First-principles data

Ni3Pd [Pm-3m], on the lattice of PdPt3 | DFT-PBE (remark: doubtful) | average Fermi velocity 1.793 10⁵ m/s
InTe [P6$_3$/mmc] | PBE+D3 (remark: doubtful) | average Fermi velocity 7.369 10⁵ m/s | E − E$_{rocksalt}$ 26.08 meV atom⁻¹
InBi [P4/nmm] | optB88-vdW (remark: doubtful: the k-mesh, or the interpolation on it, may be too coarse) | average Fermi velocity 6.191 10⁵ m/s
Al$_3$Hg [P-6m2] | WC (remark: doubtful) | average Fermi velocity 10.65 10⁵ m/s
CuI$_2$ [P4/mmm] | r2SCAN+D4 | average Fermi velocity 6.249 10⁵ m/s
B2 PtTi [Pm-3m] | DFT-PBEsol | average Fermi velocity 3.944 10⁵ m/s
CuRu$_3$ [R-3m] | revPBE (remark: doubtful) | average Fermi velocity 4.983 10⁵ m/s
PdAu [R-3m], +0.5% biaxial strain in the (0001) plane | DFT-PBE | average Fermi velocity 5.002 10⁵ m/s
PdMn [P4/mmm], on the lattice of NiMn | DFT-PBEsol (remark: doubtful) | average Fermi velocity 4.622 10⁵ m/s
L12 Pt3Mn [Pm-3m], on the lattice of Pt3Zn | DFT-PBE (remark: doubtful) | average Fermi velocity 3.892 10⁵ m/s
AlMg$_2$Tl [F-43m] | DFT-PBE (remark: doubtful) | average Fermi velocity 9.355 10⁵ m/s
AgGaO2 [P4/mmm] | DFT (LDA) | average Fermi velocity 2.248 10⁵ m/s
CoTi [Pm-3m], with the lattice vectors of CoFe | DFT-PBE | average Fermi velocity 3.527 10⁵ m/s
CoGe [Pm-3m], with the lattice vectors of RuGe | DFT-PBEsol | average Fermi velocity 4.802 10⁵ m/s | largest single-site spin moment (m$_{max}$) 0.930 μ_B
NV [P6$_3$/mmc], external pressure of 9 GPa | DFT-PBE (remark: doubtful) | average Fermi velocity 2.434 10⁵ m/s
BiInS$_2$ [P-6m2], external pressure of 1.5 GPa | r2SCAN+SOC | average Fermi velocity 4.065 10⁵ m/s